Crystal	Space group	Case	Functional	Remark	Result
(100) HgGeSe surface	Pmn2_1	7.8 Å film	HSE06	-	ionization energy 4.8 eV
OsKF6	R-3	-	optPBE-vdW	doubtful: it includes the strain energy of another functional's geometry	enthalpy of formation -2.3 eV atom⁻¹
NbZr2HfS8	C2/m	-	r2SCAN+D3(BJ)	-	mean spacing of neighbouring layers 5.843 Å
(001) InBa2O4 surface	I4/mmm	13.2 Å film	SG4	doubtful: it includes the strain energy of another functional's geometry	surface energy γ 0.5 J/m2